Simulation summary

4H-SiC in P63mc, B on C's site next to interstitial O, 4H polytype, charge 0, spin 1/2, on the hexagonal site of C, about Cs symmetry, nucleus: C with 4 Si at 1.88 to 1.91 Å, 2.92 Å from the atom with the most spin; PBEsol on HSE06 geometries (remark: this charge is never the stable one); A_iso(¹³C) 82.9 MHz; dipolar part of the ¹³C hyperfine interaction, (A∥ − A_iso)/2 9.62 MHz; Voronoi atomic spin population ρ 0.110 electrons
silicon, gold on a lattice site complexed with carbon on a lattice site, charge 0, spin 1/2, about Cs symmetry, nucleus: C with 3 Si at 1.93 Å and 1 Au at 2.23 Å, part of the defect, 4.08 Å from the atom with the most spin; PBEsol on HSE06 geometries; A_iso(¹³C) -2.19 MHz; dipolar part of the ¹³C hyperfine interaction, (A∥ − A_iso)/2 2.01 MHz; Voronoi atomic spin population ρ 0.019 electrons
cubic carbon in Fd-3m, carbon self-interstitial, charge +1, spin 1/2, about D2 symmetry, nucleus: C with 4 C at 1.55 to 1.58 Å, 2.57 Å from the atom with the most spin, mean of 4 alike; r²SCAN on HSE06 geometries (remark: in a test radical the isotropic part was over 25% off the all-electron value); A_iso(¹³C) 5.51 MHz; dipolar part of the ¹³C hyperfine interaction, (A∥ − A_iso)/2 0.90 MHz
beta-silicon nitride in P6_3/m, carbon atom occupying a silicon lattice site complexed with a carbon atom occupying a silicon lattice site, charge -1, spin 1/2, about C1 symmetry, nucleus: C with 3 N at 1.45 to 1.47 Å, part of the defect and with the most spin; DD-PBE0 on HSE06 geometries (remark: this charge is never the stable one); A_iso(¹³C) 256 MHz; dipolar part of the ¹³C hyperfine interaction, (A∥ − A_iso)/2 74.0 MHz; Voronoi atomic spin population ρ 0.650 electrons